Crystal; Space group; Case; Theory; Remark; Result
thortveitite-type In2Ge2O7; C2/m; -; DFT (LDA); doubtful: it includes the strain energy of another functional's geometry; formation energy per atom -1.85 eV/atom
Ge2BiSbTe5; R3m, #160; neutral F at an interstitial site (F_i), 36-atom cell; r2SCAN+rVV10; -; "theoretical maximum gap around the Fermi energy 0.334 eV; theoretical E_LUMO − E_HOMO 0.000 eV"
InGa2Al3N6; Cm, #8; -; DFT-PBE; -; "unit-cell edge length a 11.88 Å; b 3.223 Å; unit-cell parameter c 7.670 Å"
ordered MgGe0.5Si0.5O3; R3, #146; neutral missing Ge atom (V_Ge), 40-atom cell; optB88-vdW; -; "net spin magnetisation per cell 4 μ_B; maximum local spin moment 0.466 μ_B"